Simulation summary

When undoped Si3N4 (amorphous) is measured, the band gap is 5.0 eV (stoichiometric). According to TPSS, a neutral N vacancy (site 2 of 2) in beta-Si3N4 (space group P63/m) (28-atom cell) has a calculated widest DOS gap near the Fermi level E_F of 2.384 eV and a calculated energy gap between occupied and unoccupied states of 0.000 eV.
In experiments on GaSe (phase not stated), the electron affinity is 3.35 eV. At the PBE+D3(BJ) level, a nanosheet of γ-GaSe (space group R3m) (3 layers thick) shows an electron affinity χ of 4.08 eV.
According to DFT-r2SCAN, neutral V_Pt in La3Pt3Bi4 (space group I-43d) (40 atoms per supercell) has a DOS near E_F (about ±0.4 eV) of 0.750 states/eV per atom.
At the DFT-PBEsol level, neutral V_Ge (site 1 of 4) in ordered Ge0.8Si0.2 (space group C2/m) (30 atoms per supercell) shows an avg. 1NN radial relaxation around the defect (+ outward, − inward) of -0.578 Å and a maximum host-atom displacement of 2.083 Å.
According to DFT-r2SCAN, the (100) face of Pt3Ni4 (space group C2/m) (thickness t = 5.3 Å) (remark: doubtful: it includes the strain energy of another functional's geometry) has an E_surf of 2.27 J/m².
According to DFT-PBEsol, Al substituting for Ge in hexagonal-diamond Ge (space group P63/mmc) (under +2.4% of biaxial strain in the (0001) plane, 3.12% Al) has a unit cell dimension a of 4.102 Å, a unit-cell parameter c of 6.580 Å, a mean distance between the dopant and its 4 nearest neighbours of 2.500 Å and a relative variation of the volume per atom of 0.316 %.
At the DFT-r2SCAN level, Ta2VB6 (space group R-3m) shows a VRH shear modulus G of 224.1 GPa, a VRH Young's modulus of 540.2 GPa, a frequency of the highest optical mode at Γ in the computed cell of 875.3 cm^-1, a mixing enthalpy with respect to P6/mmm VB2 and P6/mmm TaB2 of 11.31 meV/atom, a ν_VRH of 0.205 and an isotropic aggregate V_P of 7.742 km s⁻¹.
According to DFT-PBEsol, La3YO6 (space group Pm) has a mean La–neighbor distance (7 nearest neighbors) of 2.494 Å.
At the PET-OMAD-S+D3(BJ) (machine-learned potential) level, ordered PdTe0.75Se0.25S (space group P1) (remark: doubtful: it relaxed to a cell whose proportions differ from the given one's by over 8%) shows a VRH shear modulus G of 23.40 GPa, a VRH Young's modulus of 61.89 GPa, a frequency of the highest optical mode at Γ in the computed cell of 373.8 cm^-1, a ν_VRH of 0.322, an isotropic aggregate V_P of 3.608 km s⁻¹ and a polycrystalline transverse sound velocity of 1.848 km s⁻¹.
According to PET-MAD-S 1.6 (machine-learned potential), ordered Si0.5Ge0.125Sn0.375 (space group Pm) has a volume of 25.6 A^3/atom.
At the DFT-PBEsol level, neutral F_i in Bi2GeO5 (space group Cmc2_1) (32-atom host supercell, chemical potentials taken from the elemental phases) shows a formation enthalpy of -0.91 eV.
According to DFT-r2SCAN, the (100) face of SrScSi4 (space group I-4m2) (thickness t = 4.2 Å) has an electron work function of 3.55 eV.